According to r2SCAN+D3(BJ), orthorhombic NaSe$_{2}$NbO$_{7}$ (#63) has a volume of 13.6 Å³ per atom. At the PBEsol level, monoclinic GaAl$_{5}$N$_{3}$P$_{3}$ (#8) shows a volume of 14.8 Å³ per atom. According to r2SCAN, monoclinic Cd$_{3}$ZnSe$_{2}$Te$_{2}$ (#8) (-1% uniaxial strain along [001]) has a longest distance from Cd to its first shell of neighbours of 2.824 Å and a mean transverse strain of 0.344 %. At the LDA level, CdI2-type TiTe$_{2}$ (remark: without LO-TO splitting) shows a highest zone-center phonon of 277 cm⁻¹. At the PBE level, CoPdCu (P3m1) shows a density of states within about 0.2 eV of the Fermi level of 1.064 states/eV per atom, a mean Fermi velocity of 3.080 10⁵ m/s, a spin polarisation near the Fermi level of -66.75 %, a largest spin moment on one atom of 1.812 μB, a Drude plasma energy (mean over directions) of 5.964 eV and a Drude plasma energy (in the basal plane) of 6.149 eV. According to r2SCAN, t-Se has a calculated band gap of 1.30 eV. As measured, it has a band gap of 1.79 eV. At the GLLB-SC level, cubic SnOS (#198) shows a calculated band gap of 1.13 eV. According to r2SCAN, cubic Pt (#225) (at 16 GPa) has a lattice constant a of 3.877 Å, a density of 22.23 g/cm³, a mean distance to the nearest neighbour of 2.742 Å, a shortest distance from Pt to its first shell of neighbours of 2.742 Å, a longest distance from Pt to its first shell of neighbours of 2.742 Å and a change in volume of -4.975 %. Experiment gives Pt (Fm-3m) at ambient pressure a density of 21.45 g/cm³ (pure). Experiment gives Pt (fcc, Fm-3m) at ambient pressure a = 3.93 Å (300 K).